Simulation summary

* amorphous InGaZnO4 with a low mass density of 5.24 g cm⁻³, O atom (bonded to 1 In, 1 Ga and 1 Zn; 3.49 Å from the defect) at an O vacancy holding one H (charge +1; as H on metal; the missing O was bonded to 1 In and 2 Zn; nearest metals Zn at 1.8 Å, In at 2.2 Å, Zn at 2.9 Å, Ga at 3.1 Å and Ga at 3.2 Å): r²SCAN (remark: not checked against measurements; a learned potential made the glass; without the cell's charged background, about 0.2 eV higher per unit of positive charge; with the core hole its sign may differ) initial-state ΔBE(O 1s) vs. the O mean in the defect-free film -0.24 eV, initial-state oxygen 1s core-electron binding energy minus that of the same atom without the defect -0.30 eV